DFT results

the reaction Pt(CH3)* + O* → Pt(CH2)* + OH* on Pt(111)
functional: RPBE//rev-vdW-DF2
remark: this method puts whole depositions too far uphill
reaction energy for separately adsorbed reactants and products: 0.22 eV

a free-standing (111) film of 5 cation layers cut from polar orthorhombic (Pca21) HfO2, polar axis c, at -3% biaxial strain, bare, faces named by its polarization as cut
functional: r2SCAN+rVV10
remark: not checked against measurements; the film left that phase as it relaxed, and what it became depends on the search
excess normal force per unit width per face along the 6.89 Å cell edge (positive in tension): 9.18 N/m
excess in-plane normal force per unit width per face perpendicular to the 6.89 Å cell edge (positive in tension): 14.05 N/m
excess shear stress abs(σ12) per slab surface (axis 1 along the 6.89 Å lattice vector): 0.71 N/m

CH3O* dissociation to CH3* + O* at the (211) surface of iridium
functional: RPBE//rev-vdW-DF2
activation barrier relative to the adsorbed reactant: 1.49 eV

Ru(CH3)* dissociation to Ru(CH2)* + H* at the (0001) surface of ruthenium
functional: optB88-vdW//rev-vdW-DF2
remark: this method puts whole depositions too far uphill
reaction energy for separately adsorbed reactants and products: 0.02 eV